Simulation summary

- m-HfO2, vacant oxygen site (Vac_{O}), charge -2, spin 1, on the O site with 4 Hf at a mean 2.20 Å, about C1 symmetry, nucleus: Hf with 6 O at 2.06 to 2.28 Å, 3.86 Å from the atom with the most spin: r2SCAN on HSE06 geometries (remark: hardly checked against measurements for such a metal; the ground state is unsure; the orbital term is left out, and may be large; the isotropic part lacks core polarization) isotropic ¹⁷⁷Hf hyperfine coupling a 21.1 MHz, axial ¹⁷⁷Hf hyperfine coupling b (A∥ = a + 2b) 2.33 MHz